Simulation summary

With MACE-MPA-0 (machine-learned potential), we obtain for orthorhombic ordered Ge₀.₂₅Si₀.₇₅O₂ in Imm2, orthorhombic a V/N of 8.5 Å3/atom.
With DFT (PBEsol), we obtain for ZrGe2O6 in C222 a V/N of 19.3 Å3/atom.